## B3 Ni1 (#62)
DFT (r2SCAN) results
theoretical bandgap: 0.0 eV

## Ge1 In1 Te1 (#166)
rev-vdW-DF2 results
theoretical bandgap: 0.0 eV

## Hf2 O6 Te1 (#139)
r2SCAN+rVV10 results
theoretical bandgap: 1.5 eV

## Cu1 P1 Sn1 (#156)
r2SCAN+rVV10 results
theoretical bandgap: 0.0 eV

## F9 Ge2 Ti1 (#2)
DFT (r2SCAN) results
theoretical bandgap: 4.0 eV

## Ge1 O6 Pd1 Te1 (#149)
hybrid DFT (HSE06) results
theoretical bandgap: 3.4 eV

## zirconyl oxalate (#15)
r2SCAN+rVV10 results
theoretical bandgap: 3.4 eV

## NiCoO3 (R3)
r2SCANh results
theoretical bandgap: 1.5 eV

## Mg3TeO6 (R-3)
DFT (r2SCAN) results
theoretical bandgap: 4.0 eV

## H6 La1 Y2 (#123)
DFT (r2SCAN) results
theoretical bandgap: 0.0 eV

## Ba3 Bi4 Zn3 (#220)
DFT (r2SCAN) results
remark: without spin-orbit coupling
theoretical bandgap: 0.1 eV

## Mo1 O2 Sc1 (#147)
DFT (r2SCAN) results
theoretical bandgap: 0.0 eV